First-principles data

| compound | functional | specific interfacial energy [J m⁻²] |
|---|---|---|
| NiSi₂ on top of AlN (0001̄) | r2SCAN | 1.78 |
| YSi on top of Ge (111) | r2SCAN | 0.24 |
| TiSi on top of O-terminated diamond (111) | r2SCAN | -5.65 |
| Y₂C on top of 3C-SiC (110) | r2SCAN | 1.19 |
| HfC on top of AlGaN₂ (101̄0) | r2SCAN | 1.98 |
| HfSi on Si(001), with segregated W | r2SCAN | 1.66 |
| TaRu on top of 6H-SiC (0001̄) | r2SCAN | 1.21 |
| TiPt₃ on top of SiGe (001) | r2SCAN | -0.25 |
| TiPt₈ on top of InGaP₂ (001) | r2SCAN | 0.07 |
| NiSb on top of AlP (001) | r2SCAN | 1.12 |
| Au₃Zn on top of 6H-SiC (0001) | r2SCAN | 1.62 |
| ErAs on top of AlGaSb₂ (001) | r2SCAN | 0.75 |